Calculated properties

When the band of the rock of CH3 bonded to Si (the higher in wavenumber of 2 such; 2 modes per cell) at the reacting site after the step O-H* + SiMe2(NMe2)2 → O-SiMe2(NMe2)* + HNMe2 on α-cristobalite SiO2(101) with a single-silanol density of 4.9 nm⁻² (1.6 nm² surface cell) is calculated with DFT (PBEsol) (remark: not checked against measurements; the product may have lower forms), the surface-normal component of the infrared intensity per cell is 27 km/mol.